DFT results

cubic BAs (F-43m), interstitial Ru | r2SCAN meta-GGA (remark: the spin is unsure; a lower state may be missing) | number of unpaired electrons in the +1 charge state 1 | number of unpaired electrons in the 0 charge state 2 | number of unpaired electrons in the -1 charge state 1 | μ_Ru in the PAW sphere at defect charge state q = +1 0.59 μ_B | μ_Ru in the PAW sphere at defect charge state q = 0 1.05 μ_B | μ_Ru in the PAW sphere at defect charge state q = -1 0.54 μ_B
clean Co(0001) surface, O atom (in OH; bonded to H, and to 3 Co of the surface) of reacted MeSO3H (split into CH3O2S (on Co) and OH (on Co)), surface concentration Γ = 1.19 nm⁻² | RPBE ΔSCF on r2SCAN+rVV10 geometries (remark: not checked against measurements; other products may be lower) | core-level O 1s binding-energy shift (relative to O bonded to H and S in gaseous MeSO3H, after adding the adsorbate-free surface's work function) -3.72 eV
gallium mononitride (GaN) (P6_3mc), Bi_N at the (10-10) IDB* inversion domain boundary, in the q = 0 charge state | PBEsol on r2SCAN geometries (remark: not checked against measurements) | ΔE_seg (site adjacent to the fault plane, nearest position, negative = segregation favored) 0.107 eV | minimum segregation energy among sites near the fault, negative if attractive -0.049 eV
gas-phase reaction SnCl2(NMe2)2 → SnCl2(NMe2) + NMe2 | CCSD(T)//PBE0-D3(BJ) (remark: not checked against measurements) | ΔH_diss(298 K) of the bond 227.2 kJ mol⁻¹
layered hexagonal (held flat) AlN with Be on 12.5% of the cation sites and Si on 12.5% of the cation sites, stress-free, one quasi-random Al36Be6Si6N48 cell | r2SCAN meta-GGA (remark: not checked against measurements) | a-axis length 3.226 Å | c 4.159 Å
non-crystalline In-Ga oxide of metal composition In:Ga = 1:1, Ga atom (bonded to 4 O; 2.86 Å from the defect) at an O vacancy holding one H (charge -1; as H on metal; the missing O was bonded to 2 In and 1 Ga; nearest metals Ga at 1.7 Å, In at 2.3 Å, In at 2.4 Å, Ga at 3.1 Å and In at 3.2 Å) | LAK on r2SCAN geometries (remark: such values missed their lab check; a learned potential made the glass; metals trap two of the electrons, and in HSE06 such forms are almost never as stable as charge +1) | quadrupole interaction constant C_Q of the ⁷¹Ga nucleus 20.6 MHz
pre-reaction adduct of MoOF4 with the CH2SiH2CH2SiH2 ring en route to MoO(CH2SiH2CH2SiH2F)F3 in the gas phase, singlet; second reactant: a molecular model of a carbosilane ring of two Si; surface modeled: a low-k organosilicate | ωB97X-D3(BJ) | interatomic distance R(Mo-F) for the bond cleaved during the reaction 1.85 Å | Mayer bond index of the Mo-F bond that the reaction cleaves 0.84 | interatomic distance R(Si-C) for the bond cleaved during the reaction 1.88 Å | Mayer bond index of the Si-C bond that the reaction cleaves 1.07 | separation of the molybdenum and carbon atoms between which the reaction forms a bond 4.11 Å | bond order (Mayer) of the Mo–C bond formed on going from reactants to products 0.00
atomic N adsorbed on Si-terminated ZrSi2(021) (axes c < a < b) | optB88-vdW//rev-vdW-DF2 (remark: the same calculation in rev-vdW-DF2 missed its lab check) | reaction energy of formation from gaseous NH3 and gaseous H2 -0.49 eV